According to r2SCAN ΔSCF on r2SCAN+rVV10 geometries, a surface O atom (bonded to H and Zn, and to B of the adsorbate; donating an H bond to O; 0.6 Å above the adsorbate-free surface's top heavy atom) beside reacted B2H6 (rearranged) on ZnO(0001) (wurtzite, hydroxylated, 5.6 bridging OH/nm²) (areal coverage of 0.92 per square nanometer) (remark: its lab check passed, but had no case like this; the slab has an unscreened polarization field; other products may be lower) has a final-state (screening) part of the O 1s shift (relative to the substrate's own line) of 1.29 eV.